First-principles data

Ge$_{2}$O$_{3}$ (R$\bar{3}$, #148), nanosheet, 1-layer-thick film | mBEEF | calculated energy band gap: 4.3 eV
AcCuTeO$_{6}$ (P312, #149), neutral native Ac interstitial, 27-atom supercell, elemental reference states | HSE06 (remark: doubtful: two programs disagree under PBEsol) | energy of formation: -5.9 eV
BaCuAlSi2 (I-4m2), (100) surface, 4.3 Å film | PBEsol | surface energy γ: 0.9 J/m2
CoSb$_{2}$O$_{3}$Br$_{2}$, nanosheet | PBEsol (remark: not the ground state) | largest atomic spin magnetic moment: 2.388 μB
perovskite NaFeF$_{3}$ | PBEsol+DMFT | largest screened d-shell local moment in the paramagnetic phase: 3.919 μB | max. instantaneous d moment: 3.928 μB
NaTl$_{2}$AlF$_{6}$ (Fm$\bar{3}$m, #225), substitutional Zn on the Tl site, 1/8 substitution | PBEsol | calculated largest energy gap near the Fermi level: 2.322 eV | calculated highest occupied to lowest unoccupied eigenvalue gap: 0.740 eV
LiCaUF8 (I-4), W substituting for U, 1 in 4 | r²SCAN | total spin moment m$_{s}$ of the cell: 4 μB | largest atomic spin magnetic moment: 1.053 μB
Cs$_{2}$SnCl$_{2}$I$_{2}$ (I4/mmm, #139) | TM (remark: doubtful: it includes the strain energy of another functional's geometry) | ΔH$_{f}$: -1.6 eV/atom